First-principles data

With PET-OMAD-S (machine-learned potential), we obtain for Si2GeSn [P3m1] (+3% biaxial strain in the (0001) plane, other dimensions held) (remark: without LO-TO splitting) a highest zone-center phonon frequency of 352 cm⁻¹. Calculations on orthorhombic ordered Mg0.5Zn0.5O [Cmmm] with PBE+D3 (remark: without LO-TO splitting) yield a highest zone-center phonon frequency of 590 cm⁻¹. With PBE, we obtain for rhombohedral ordered GeTe0.25Se0.75 [R3m] (remark: without LO-TO splitting) a highest zone-center phonon frequency of 159 cm⁻¹. With LDA, we obtain for tetragonal Be12Pt [I4/mmm] (under uniaxial strain of +2.25% in the [001] direction) (remark: doubtful; without LO-TO splitting) a highest zone-center phonon frequency of 922 cm⁻¹. Calculations on tetragonal rutile SnO2 (+3% strain along the [001] axis, no transverse cell relaxation) with PBE (remark: without LO-TO splitting) yield a highest zone-center phonon frequency of 689 cm⁻¹. As measured, unstrained SnO2 (rutile, P42/mnm) has a highest zone-centre phonon of 782 cm⁻¹ (single crystal, B2g, Raman active). With CHGNet 0.3.0 (machine-learned potential), we obtain for trigonal InGaAsSb [P3m1] ([0001], [1-100] shear strain component = +4.5%) (remark: without LO-TO splitting) a highest zone-center phonon frequency of 155 cm⁻¹. Calculations on tetragonal BaHfZn2 [P4/mmm] (under uniaxial strain of -2% in the [110] direction) with SevenNet-l3i5 (machine-learned potential) (remark: doubtful: it relaxed to a cell whose proportions differ from the given one's by over 8%; without LO-TO splitting) yield a highest zone-center phonon frequency of 159 cm⁻¹. With MACE-MPA-0 (machine-learned potential), we obtain for BeZn2 [Amm2] (remark: without LO-TO splitting) a highest zone-center phonon frequency of 369 cm⁻¹.